Simulation summary

r²SCAN+U+rVV10 gives CaFeSi2O6 (space group C2/c) a formation energy per atom of -2.9 eV per atom. When CaFeSi2O6 (C2/c) is measured, the formation enthalpy is -2838 kJ/mol, or -2.9413 eV/atom (hedenbergite, 298 K). r²SCANh predicts that Al<sub>2</sub>Sr<sub>3</sub>As<sub>4</sub> (space group #15) has a formation energy per atom of -1.2 eV per atom.